Computed values

Ag2SiS3 in P21/c / derived from a search for surface states (r2SCAN+rVV10) / semilocal E_g(surface)/E_g(bulk): 100 %
Ni4VNb4P4 in I4/m, no. 87 / r2SCAN / adsorption energy E_ads of O at the r2SCAN level: -2.46 eV / adsorption energy E_ads of C at the r2SCAN level: 1.56 eV / difference in adsorption energies (C minus O) at the r²SCAN level: 4.03 eV
ZnMoTi2 in Fm-3m, no. 225 / r2SCAN / calculated bandgap: 0.0 eV
Os4ThB4 in P42/n, no. 86 / r2SCAN+rVV10 / density: 15.01 g/cm³ / E_hull (compound itself excluded from the hull): -48 meV per atom / E_coh per atom: 7.80 eV atom⁻¹ / total density of states (TDOS) at E_F: 0.05 per eV per atom
TmBiTe3 in R3m / r2SCAN+rVV10 / density: 7.46 g/cm³ / E_hull (compound itself excluded from the hull): 23 meV per atom
SnAuAg6(100) surface in Pmm2, no. 25 / the study of adsorption in HSE06+D4 (starting from r2SCAN+rVV10's structures) / E_ads(H) from HSE06+D4: 0.03 eV
HfTiW4 in F-43m / r2SCAN / net spin moment: 0.0 μB/atom
Ga5Zn3Ba2 in P-4m2, no. 115 / r2SCAN+rVV10 / formation enthalpy: -0.4 eV atom⁻¹
Rh5Y(21-31) surface in P6/mmm, no. 191 / r2SCAN / specific surface energy: 2.0 J/m2
CeRbTe2 in R-3m, no. 166 / r2SCAN+rVV10 / G-modulus: 16 GPa / Young modulus: 42 GPa
Sc3MgC in Pm-3m, (111) surface / LDA / specific surface energy: 1.7 J/m2
BiTeSe in C2/m / r2SCAN+D4 / density: 6.92 g/cm³ / E_hull (compound itself excluded from the hull): 48 meV per atom
Sc6Se2S3 in C2/m, no. 12 / r2SCAN / elongation of the Wulff polyhedron: 1.01 / particle flatness (Wulff model): 1.01 / area fraction of the dominant facet family in the Wulff shape: 67 % / weighted surface energy of the Wulff shape: 0.625 J/m2 / 5 nm particle formation energy: -1.683 eV atom⁻¹ / sphericity of the Wulff shape: 0.81
Ga18Ca18TeSe17S27 in P3m1, no. 156 / vdW-DF-cx / formation enthalpy: -1.3 eV atom⁻¹
BiCa23Ge4O32 in Amm2, no. 38 / HSE06 / formation enthalpy: -2.7 eV atom⁻¹
GaInTe2 in I4/mcm, no. 140 / PBEsol / G-modulus: 18 GPa / Young modulus: 45 GPa